DFT results

CuAlCOCl4 (space group P-1) / r2SCAN+rVV10 shifted to the HSE06 gap / refractive index at 589 nm (at 17° from a): 1.66 / refractive index at 589 nm (at 25° from c): 1.66 / refractive index at 589 nm (at 6° from b): 1.78
CdMnBr4 (space group P2/m) / r2SCAN+U+rVV10 / hole mass (along b): 0.61 m_e / hole mass (at 9° from c): 10 m_e / hole mass (at 9° from the normal to the bc plane): 14 m_e
BaZnCoF6 (space group C2/c) / r2SCAN+U / energy above hull: 29 meV/atom / density: 4.46 g/cm³
Rb2Ag2USe4 (space group C2/m) / hybrid DFT (HSE06) / calculated least direct gap: 2.09 eV
Rb2CaZnF6 (space group Fm-3m) / DFT (r2SCAN) / electron density of states mass: 0.51 m_e / effective density of conduction states at 300 K: 9e+18 per cm³ / distance to the next conduction band: 2.60 eV / hole mass: 3.1 m_e / hole density of states mass: 19 m_e / effective density of valence states at 300 K: 2.1e+21 per cm³
Sr2Mg4InSn3 (space group P-4m2) / DFT (r2SCAN) / absorption of a small sphere in water (400 to 700 nm): 10 μm²/μm³ / absorption of a small sphere in water (700 to 1350 nm): 7.5 μm²/μm³
Sc2TiRh5Si2 (space group P4/mbm) / DFT (r2SCAN) / permittivity at 633 nm (ε1): 7.5 / permittivity at 633 nm (ε2): 17
Mn2PdAu2 (space group C2/m) / DFT (r2SCAN) / states at Fermi level with spin-orbit coupling: 0.34 per eV per atom
VMnGe (space group P-62m) / DFT (r2SCAN) / largest spin moment within a sphere: 3.29 μB
Ti2CrPtN (space group P4/mmm) / DFT (r2SCAN) / absorption of a small sphere in water (400 to 700 nm): 12 μm²/μm³ / absorption of a small sphere in water (700 to 1350 nm): 5.1 μm²/μm³
C13H21ClO4 (space group P-1) / r2SCAN+rVV10 / elastic constant (C45): -0.9 GPa / elastic constant (C46): 2.2 GPa / elastic constant (C56): 1.3 GPa
GeTe2 (space group I-42d) / r2SCAN+rVV10 / mean Bader charge (Ge): 0.41 e / mean Bader charge (Te): -0.21 e
Cu6InAl (space group Pmm2) / DFT (r2SCAN) / resistivity times mean free path along worst axis: 8.88 ×10⁻¹⁶ Ω m²
Cs2AgLuF6 (space group Fm-3m) / DFT (r2SCAN) / nearest neighbours (Lu–F): 2.13 Å / nearest neighbours (Ag–F): 2.45 Å / nearest neighbours (Cs–F): 3.24 Å
PbGeF6 (space group R-3) / DFT (r2SCAN) / volume: 14.8 Å³ per atom
SnGe4Te5 (space group Immm) / r2SCAN+rVV10 / states at Fermi level with spin-orbit coupling: 0.005 per eV per atom